r2SCAN+rVV10 predicts that the band of the bend of OH bonded to Si (the 2nd highest in wavenumber of 3 such; one mode per cell) at the reacting site after the step O-H* + O-MoOCl3* → (O)2MoOCl2* + HCl (earlier: MoOCl4 binds at O-H and loses Cl as HCl) on amorphous SiO2 with a surface OH density of 4.1 nm⁻² (cell area 1.5 nm²) (remark: such values missed their lab check in r2SCAN+rVV10; one small patch, and a learned potential made the glass; the product may have lower forms) has a harmonic wavenumber of 898 cm-1. GGA-PBEsol gives polar orthorhombic (Pca21) HfO2 with Mg on 3.12% of the cation sites, compensating vacancies on 1.56% of the O sites and uncompensated vacancies on 3.12% of the O sites (stress-free, one quasi-random Hf31MgO61 cell, single domain, axis 1 the long one and 3 along the polarization as counted from fluorite) (remark: not checked against measurements) a piezoelectric constant e33 of -1.44 C/m², a piezoelectric constant e31 of -1.32 C/m², a piezoelectric constant e32 of -1.31 C/m², a piezoelectric constant e15 of -0.21 C/m² and a piezoelectric constant e24 of 0.63 C/m². HSE06 on r2SCAN geometries predicts that an O atom (bonded to 2 In and 1 Ga; 2.54 Å from the defect) at an O vacancy (charge +2; the missing O was bonded to 1 In and 2 Ga; nearest metals In at 2.4 Å, Ga at 2.5 Å, Ga at 2.6 Å, Ga at 2.8 Å and Ga at 3.2 Å) in amorphous oxide of In and Ga in the atomic ratio 1:2 (remark: such values missed their lab check; a learned potential made the glass; includes a lasting rearrangement of the glass) has a quadrupole coupling C_Q of ¹⁷O of 4.48 MHz. HSE06 on r2SCAN+rVV10 geometries gives layered hexagonal (held flat) ZnO with Ca on 8.33% of the cation sites (clamped to the wurtzite phase's (0001) plane at +2% biaxial strain, one quasi-random Zn44Ca4O48 cell) (remark: not checked against measurements) a highest filled level relative to the wurtzite film's (aligned at the anions) of 0.07 eV and a lowest empty level relative to the wurtzite film's (aligned at the anions) of 0.37 eV. r2SCAN+rVV10 predicts that the etch step *Zr + *OH + HF(g) + NH3(g) → *Zr-F + H2O(g) + NH3(g) (HF turning OH into H2O, with NH3 as the proton's relay) on hydroxylated m-ZrO2(-111) (2.3 terminal OH, 2.3 bridging OH, 2.3 H2O per nm²) (1.33 nm² surface cell) (remark: not checked against measurements; a better way to the gas may need less; a higher saddle may lie on the way; the saddle covers only a later part of the step) has an overall barrier (largest rise from any state to a later one, desorption included) of 1.93 eV. transition-state theory on r2SCAN+rVV10 predicts that the etch step CH2F2(g) → CH2F (on 1 Si) + F (on 1 Si) (CH2F2 breaking its C-F bond) on bare Si(111), with adatoms and rest atoms (2×2) (1.54 nm² cell) (remark: not checked against measurements) has a log10 of the rate of crossing the barrier in s⁻¹ (from the gas at 1 Torr, per free site, 25 °C) of -6.2, a log10 of the rate of crossing the barrier in s⁻¹ (from the gas at 1 Torr, per free site, 250 °C) of -2.8, a log10 of the rate of crossing the barrier in s⁻¹ (from the gas at 1 Torr, per free site, 600 °C) of -0.7, a log10 of the rate constant of crossing the barrier in s⁻¹ (from the adsorbed state, 25 °C) of -0.5, a log10 of the rate constant of crossing the barrier in s⁻¹ (from the adsorbed state, 250 °C) of 4.6 and a log10 of the rate constant of crossing the barrier in s⁻¹ (from the adsorbed state, 600 °C) of 7.4. HSE06-D3(BJ)//r2SCAN+rVV10 with a ωB97M-V cluster correction gives the etch step (*Ge)2(*GeF)GeF + HCl(g) → (*Ge)2GeClF + *GeHF (HCl breaking the Ge-Ge dimer bond) on F-Ge(100) surface (2×1, 1 F on each dimer atom) (1.28 nm² surface cell) (remark: r2SCAN+rVV10 missed its lab check on barriers) an activation barrier (from the adsorbed state) of 1.26 eV, a transition-state energy (relative to the separated reactants) of 0.96 eV, a reverse barrier of 2.02 eV and an overall barrier (largest rise from any state to a later one) of 1.26 eV. r2SCAN with HSE06 band edges gives carbon incorporated on the nitrogen sublattice in ordered Ga0.125Al0.875N (space group Cm, No. 8) (ordered alloy structure, 2a position with a local environment of 3 Al and 1 Ga at distances averaging 1.91 Å, growth conditions minimizing the defect formation energy, μ − μ(element) = 0 eV for C and -1.3 eV for N) (remark: an unsure finite-size correction; not checked against measurements) a formation energy with Fermi level at valence band top (charge +3) of 2.67 eV. r2SCAN on HSE06 geometries predicts that a germanium–calcium defect pair (Ge(Y)–Ca(Y)) in cubic Y2O3 (space group Ia-3, No. 206) (charge +1, spin 1/2, on the Y site with 6 O at a mean 2.28 Å and the Y site with 6 O at a mean 2.28 Å, about C1 symmetry, nucleus: O with 4 Y at 2.20 to 2.36 Å, 2.75 Å from the atom with the most spin) (remark: in a test radical the isotropic part was over 25% off the all-electron value) has an isotropic ¹⁷O hyperfine coupling a of -17.5 MHz and an axial ¹⁷O hyperfine coupling b (A∥ = a + 2b) of -14.3 MHz. r²SCAN gives an interstitial palladium atom in hawleyite (CdS) (remark: the spin is unsure; a lower state may be missing) a unpaired electrons (charge +2) of 2, a unpaired electrons (charge +1) of 1, a unpaired electrons (charge 0) of 0.0, a local moment on the Pd atom (charge +2, in its PAW sphere) of 0.70 μB and a local moment on the Pd atom (charge +1, in its PAW sphere) of 0.46 μB. ωB97M-V//ωB97X-D3(BJ) gives the gas-phase dissociative electron attachment e⁻ + ZrCl3(dmae) → ZrCl3⁻ + dmae (dmae: 2-dimethylaminoethoxo) (remark: not checked against measurements; a ground state's spin is unsure) a thermochemical threshold energy at 0 K of 4.18 eV. r2SCAN+rVV10 gives the reaction N-H* + Ti(OEt)4 → N-Ti(OEt)3* + EtOH (first ligand exchange) on β-Si3N4(0001) surface with 6.0 NH2/nm² and 6.0 NH/nm² (1.50 nm² supercell) (remark: charges from the smooth valence density) a Bader charge of the reacting H atom at the transition state of 0.56 e, a Bader charge of the reacting Ti atom at the transition state of 2.23 e and a Bader charge of the reacting O atom at the transition state of -1.22 e. HSE06 predicts that Ca on La's site next to interstitial H in rhombohedral LaAlO3 (space group R-3c) (in its lowest form at each charge) (remark: rough, as the host's stress is far from linear; the supercell may bias an open shell's anisotropy; it may have changed its form; not checked against measurements) has a transition level above the valence band top at -1% strain under uniaxial stress along [100] in the most favourable orientation (+1/0) of 0.073 eV and a transition level above the valence band top at +1% strain under uniaxial stress along [100] in the most favourable orientation (+1/0) of 0.156 eV. r²SCAN gives a titanium–sulfur defect pair (Ti(Hf)–S(O)) in m-HfO2 (net charge +2, at the O lattice position having 3 Hf atoms 2.04 to 2.14 Å away) (remark: such values missed their lab check) an initial-state O 1s binding-energy shift from the perfect crystal (one atom 3.3 Å from the defect's centre, the lower in value of 2 sorts there) of 0.63 eV, an initial-state O 1s binding-energy shift from the perfect crystal (one atom 3.3 Å from the defect's centre, the higher in value of 2 sorts there) of 0.76 eV, an initial-state O 1s binding-energy shift from the perfect crystal (one atom 3.5 Å from the defect's centre, the lower in value of 2 sorts there) of 0.20 eV, an initial-state O 1s binding-energy shift from the perfect crystal (one atom 3.5 Å from the defect's centre, the higher in value of 2 sorts there) of 0.26 eV, an initial-state O 1s binding-energy shift from the perfect crystal (one atom 3.6 Å from the defect's centre) of 0.48 eV and an initial-state O 1s binding-energy shift from the perfect crystal (one atom 4.8 Å from the defect's centre) of 0.67 eV. HSE06 predicts that interstitial H near the interface of SiO2 on Si0.75Ge0.25(110) strained to Si (0.4 Å into the amorphous SiO2 from interface 1, bonded to 1 Si at charge +1, bonded to 1 Si at charge -1) (remark: one site in one model; its rebonding leaves an atom further out short of a bond; this method missed its lab check) has a transition level above valence band of Si0.75Ge0.25 (+1/-1) of 0.52 eV, a transition level below conduction band of Si0.75Ge0.25 (+1/-1) of 0.37 eV, a transition level above valence band of amorphous SiO2 (+1/-1) of 4.33 eV and a transition level below conduction band of amorphous SiO2 (+1/-1) of 3.14 eV. r²SCAN gives a hydroxyl's H at an O vacancy holding two H (charge +2) in amorphous Ga-Zn oxide (Ga:Zn = 1:5) (remark: such values missed their lab check, which had only other elements; a learned potential made the glass; some sites include a lasting rearrangement of the glass) a size of the quadrupole coupling C_Q of ²H (mean over 7 sites) of 0.276 MHz, a size of the quadrupole coupling C_Q of ²H (lowest of 7 sites) of 0.201 MHz, a size of the quadrupole coupling C_Q of ²H (highest of 7 sites) of 0.305 MHz and a scatter (1σ) of the size of the quadrupole coupling C_Q of ²H (over 7 sites) of 0.036 MHz. LAK with a full core hole on r2SCAN geometries gives the O atom (of those within 4 Å) whose 1s level changes most at an O vacancy (charge 0) in amorphous oxide of Ga and Zn in the atomic ratio 1:1 (remark: such values missed their lab check; a learned potential made the glass; some sites include a lasting rearrangement of the glass) an onset of the O K-edge absorption (where the cross-section reaches 0.25 Mb, with 1 eV broadening, calibrated to ZnO's measured peak, mean over 32 sites) of 532.17 eV, an onset of the O K-edge absorption (where the cross-section reaches 0.25 Mb, with 1 eV broadening, calibrated to ZnO's measured peak, lowest of 32 sites) of 531.15 eV, an onset of the O K-edge absorption (where the cross-section reaches 0.25 Mb, with 1 eV broadening, calibrated to ZnO's measured peak, highest of 32 sites) of 532.89 eV, a scatter (1σ) of the onset of the O K-edge absorption (over 32 sites) of 0.41 eV, an onset of the O K-edge absorption (where the cross-section reaches 0.25 Mb, with 1 eV broadening, calibrated to ZnO's measured peak, mean over the 10 sites where it's bonded to 2 Ga and 1 Zn) of 532.21 eV and an onset of the O K-edge absorption (where the cross-section reaches 0.25 Mb, with 1 eV broadening, calibrated to ZnO's measured peak, mean over the 6 sites where it's bonded to 2 Ga and 2 Zn) of 532.41 eV. RPBE on r2SCAN geometries predicts that indium incorporated on the oxygen sublattice in IrO2 (space group P42/mnm, No. 136) (Δμ_i ≤ 0 and vacancy E_f ≥ 0 as the only bounds on the rich limits, no limits from other compounds) (remark: not checked against measurements) has a solution energy (Ir-rich, In from bulk In) of 4.61 eV and a solution energy (O-rich, In from bulk In) of 5.52 eV. B3LYP-D4/C-PCM gives the second intermediate in the aqueous cleavage of the Si-N bond of Si(NH2)3-NH2 (a cluster model of silicon nitride) by H3PO4 (4 further explicit waters, etchant at 1 mol/L, associative path; at this point: adduct) a Si-N distance (bond to the leaving group) of 1.759 Å, a Si-O distance (new bond) of 1.663 Å and an angle between the new bond and the bond to the leaving group of 115 degrees. r2SCAN molecular dynamics gives a PKA on the Al sublattice of AlF3 (α-AlF3, 6 F neighbours, 176-atom supercell at 0 K, PKA direction [0.3 0.7 -1 0.59], 9° from the closest bond direction, impact parameter 0.3 Å with the F atom 1.8 Å ahead, single trajectory at E_PKA = 67.5 eV) a potential energy over the perfect crystal's (at 3.59 fs) of 18.23 eV, a potential energy over the perfect crystal's (at 5.23 fs) of 28.66 eV, a potential energy over the perfect crystal's (at 7.05 fs) of 14.89 eV, a potential energy over the perfect crystal's (at 10.76 fs) of 22.55 eV, a potential energy over the perfect crystal's (at 15.86 fs) of 24.74 eV and a potential energy over the perfect crystal's (at 24.25 fs) of 27.87 eV. harmonic transition-state theory on rev-vdW-DF2 predicts that the reaction Ir(cod)(Cp)* → Ir(cyclo[CCH2CH2CHCHCH2CH2CH])(Cp)* + H* on Ir(111) precovered with 5.6 CO per nm² (1.61 nm² cell, cod: 1,5-cyclooctadiene) (remark: this method missed its lab check on clean surfaces' barriers; may be too fast, as any rise to the separated fragments isn't counted) has a log10 of the forward rate constant in s⁻¹ (200 °C) of 6.6, a log10 of the forward rate constant in s⁻¹ (300 °C) of 7.7 and a log10 of the forward rate constant in s⁻¹ (400 °C) of 8.6. r2SCAN+rVV10 predicts that trisilylamine adsorbed on hydroxylated bixbyite In2O3(111), with 3.4 bridging OH per nm² (coverage 0.56 per nm², reacted: split into Si3NH8 (on O) and H (on O), 1 Si-H bond opened) (remark: not checked against measurements; electrons probably enter the slab's conduction band, so it's sensitive to the cell and method; other products may be lower) has a reactive adsorption energy from the gas (negative if exothermic) of -2.24 eV. HSE06 on r2SCAN geometries gives an O atom (bonded to 2 In and 2 Ga; 2.50 Å from the defect) at an O vacancy with one H 2.1 Å away (charge -1; as H on metal; the missing O was bonded to 1 In and 3 Zn; the metals nearest to the vacant site are Zn at 1.6 Å, Zn at 1.9 Å, In at 2.0 Å, Zn at 2.7 Å and Zn at 3.3 Å) in amorphous mixed oxide of indium, gallium and zinc in the atomic proportions 3:1:1 (remark: such values missed their lab check; a learned potential made the glass; it may ionize in a larger cell; metals trap two of the electrons, and in HSE06 such forms are almost never as stable as charge +1) a quadrupole coupling C_Q of ¹⁷O of 2.45 MHz. LAK ΔSCF on r2SCAN geometries gives a Zn atom (neighbours O at 1.99, 2.00 and 2.01 Å; H at 1.61 Å; nearest metal Zn at 3.05 Å; 1.61 Å from the defect) at interstitial H (charge -1; as H on metal; nearest metals Zn at 1.6 Å, Zn at 1.8 Å, Zn at 2.5 Å, In at 2.9 Å and Zn at 3.3 Å) in amorphous oxide of In and Zn in the atomic ratio 1:2 (remark: not checked against measurements; a learned potential made the glass; usually not the lowest form at this charge; without the cell's charged background, about 0.2 eV higher per unit of positive charge) a core-level Zn 2p binding-energy shift (relative to its element's mean in the defect-free film) of -0.02 eV. HISS predicts that an O vacancy near the amorphous SiO2/β-Ga2O3(010) interface (3.7 Å into β-Ga2O3 from interface 1, site bonded to 3 Ga) (remark: one site in one model; the same calculation in HSE06 missed its lab check) has an effective correlation energy U (charge +1) of -0.55 eV. r²SCAN gives Ta diffusion along the (11-23)[1-100] symmetric tilt grain boundary in hcp Ru (remark: this method missed its lab check; may depend on the cell's width) a migration barrier of the Ta interstitial or interstitialcy (along [1-100]) of 1.57 eV and a migration barrier of the Ta interstitial or interstitialcy (along [11-2-2]) of 1.61 eV. r²SCAN gives cleavage along a (100) plane decorated with H interstitials in TiN (space group Fm-3m, No. 225) (1 H per 4 primitive 2D cells (2.79 nm⁻²), neutral cell, cleavage plane between layers 2.12 Å apart, both faces expose Ti and N) a traction (at a rigid opening of 0.25 Å) of 25.9 GPa, a traction (at a rigid opening of 0.36 Å) of 27.5 GPa, a traction (at a rigid opening of 0.45 Å) of 26.8 GPa, a traction (at a rigid opening of 0.65 Å) of 22.2 GPa, a traction (at a rigid opening of 0.9 Å) of 15.5 GPa and a traction (at a rigid opening of 1.4 Å) of 7.16 GPa. r²SCAN gives InAlP2 (P-4m2) with 6.25% of the P sites occupied by Ge (1.4×10²¹ cm⁻³) (neutral dopants arranged periodically in an ordered alloy, cell fixed to the undoped r2SCAN cell) (remark: not checked against measurements) a change from spin-orbit coupling in the Fermi level's depth in the band (undoped host with as many holes in rigid bands) of 0.026 eV. rev-vdW-DF2//r2SCAN+rVV10 predicts that the reaction Ni(OCH3)* + F* + CH3OH(g) → Ni(OCH3)2* + HF(g) at a top Ni atom (originally bonded to 5 F) on NiF2(110) slab (1.20 nm² surface cell) (remark: not checked against measurements) has a reaction energy of the ligand's uptake of 0.05 eV. r²SCAN gives monolayer CuAlP2S6 in the CuInP2S6 structure (in a form with the mobile ion in the middle plane, moved towards the other metal, on the polar form's lattice) (remark: not checked against measurements) an energy relative to the polar form of 213.93 meV per 10-atom cell. DD-r2SCAN gives As on B's site next to Si on B's site in cubic BAs (space group F-43m) (in its lowest form at each charge) (remark: not checked against measurements) a lowest principal value of the elastic dipole (positive if it expands the crystal) (charge 0) of 20.1 eV, a middle principal value of the elastic dipole (positive if it expands the crystal) (charge 0) of 29.0 eV and a highest principal value of the elastic dipole (positive if it expands the crystal) (charge 0) of 33.5 eV. PBEsol on r2SCAN geometries predicts that a neutral zirconium vacancy defect in ZrC (space group Fm-3m, No. 225) (remark: not checked against measurements; a lower resting form isn't counted; the vacancy reconstructs) has a formation energy (against bulk Zr) of 8.32 eV.